First-principles data

- MoCuAl2 (Cmmm): DFT-r2SCAN interband ε2 (3 eV) 13, interband ε2 (5 eV) 12
- LaNi2AsP (P4/nmm): DFT-r2SCAN field gradient Vzz (La) 2.29 ×10²¹ V/m², field gradient's asymmetry (La) 0.00, quadrupole coupling size (La) 11.4 MHz, highest NQR line (La) 2.45 MHz, field gradient Vzz (As) -13.6 ×10²¹ V/m², field gradient's asymmetry (As) 0.00
- Cs2BiTe3 (Cmcm): r2SCAN+rVV10 unscreened plasma energy of free electrons 2.54 eV, least unscreened plasma energy over polarisations 0.12 eV, lowest plasmon 1.07 eV, interband onset 1.04 eV, width of clear window above plasmon 0.00 eV, sunlight absorbed by an opaque piece 65 %
- Cs3Bi2UTe6 (C2/m): r2SCAN+rVV10 field gradient Vzz (Bi) -5.60 ×10²¹ V/m², field gradient's asymmetry (Bi) 0.02, quadrupole coupling size (Bi) 57.2 MHz, highest NQR line (Bi) 9.53 MHz
- TiVMo4 (P4/mmm): DFT-r2SCAN field gradient Vzz (Ti) 0.32 ×10²¹ V/m², field gradient's asymmetry (Ti) 0.00, quadrupole coupling size (Ti) 1.90 MHz, highest NQR line (Ti) 0.407 MHz, field gradient Vzz (V) -0.72 ×10²¹ V/m², field gradient's asymmetry (V) 0.00
- Nb3Rh4Zn (Pmma): DFT-r2SCAN colour CIELAB (L*) 82, colour CIELAB (a*) 0.00, colour CIELAB (b*) 3, colour CIELAB (C*) 3
- C24H40N2Si2 (P-1): r2SCAN+rVV10 shifted to the HSE06 gap onset of direct absorption at 1 per μm 4.42 eV, computed onset above band gap 0.16 eV, onset of direct absorption at 10 per μm 4.45 eV, direct absorption at 589 nm 0.00 per μm, efficiency of an ideal solar cell 0.5 μm thick by direct absorption 0.0 %
- LaScMg2 (Fm-3m): DFT-r2SCAN elastic constant (C11) 56.7 GPa, elastic constant (C12) 33.4 GPa, elastic constant (C44) 42.3 GPa